Calculated properties

DFT (PBEsol) predicts that In4Ga3As4Sb3 (R3m) has a bulk modulus of 52 GPa.
SevenNet-l3i5 (machine-learned potential) gives Fe3Co2Ni5 (P3m1) a bulk modulus of 223 GPa.